compound & symmetry & system & method & result \\
\hline
triclinic BiI (bismuth iodide) & P-1 & neutral bismuth vacancy defect (site 4 of 4), 32-atom simulation cell, Bi-rich chemical potentials & rVV10 & E_form 1.27 eV \\
BaPtPdIn2 & P4/nmm & (100) surface, 4.7 Å film & DFT-PBEsol & vacuum work function 2.85 eV \\